compound & symmetry & system & functional & remark & electron effective mass m* [mₑ] \\
\hline
germanium(II) selenide & - & sheet & PBEsol & doubtful & 0.12 \\
NaLiNb2O6 & R3 & - & PBEsol & - & 1.17 \\
HfTi3O8 & C222 & at 8 GPa & GFN1-xTB (tight binding) & doubtful & 1.03 \\
α-SnSe & Pnma & - & r2SCAN & doubtful & 0.21 \\